First-principles data

Formula & Space group & Functional & Result \\
\hline
LiMgNaSi & F-43m, no. 216 & DFT-r2SCAN & density of states effective mass for electrons 0.59 m₀; conduction band effective density of states N$_c$ at 300 K 1.1e+19 cm^-3; energy separation to the next conduction band 0.73 eV; effective mass (holes) 0.31 m₀; density of states effective mass of holes 1.3 m₀; 300 K effective density of valence-band states N$_V$ 3.9e+19 cm^-3 \\
C$_{11}$H$_{10}$F$_2$O$_2$ & P-1, no. 2 & r2SCAN+rVV10 & density of states effective mass for electrons 5.5 m₀; conduction band effective density of states N$_c$ at 300 K 3.2e+20 cm^-3; energy separation to the next conduction band 0.00 eV; effective mass (holes) 2.6 m₀; density of states effective mass of holes 5.2 m₀; 300 K effective density of valence-band states N$_V$ 3e+20 cm^-3 \\
Mn2VO4 & P1 & r2SCAN+U & density of states effective mass for electrons 7.2 m₀; conduction band effective density of states N$_c$ at 300 K 4.8e+20 cm^-3; energy separation to the next conduction band of the same spin 0.01 eV; ΔE from CBM to opposite-spin CBM 0.94 eV; effective mass (holes) 3.7 m₀; density of states effective mass of holes 2.9 m₀ \\
O$_{10}$Pb$_2$RbTa$_3$ & P4/mmm, no. 123 & DFT-r2SCAN & density of states effective mass for electrons 0.89 m₀; conduction band effective density of states N$_c$ at 300 K 2.1e+19 cm^-3; energy separation to the next conduction band 0.21 eV; effective mass (holes) 0.78 m₀; density of states effective mass of holes 1.8 m₀; 300 K effective density of valence-band states N$_V$ 6.2e+19 cm^-3 \\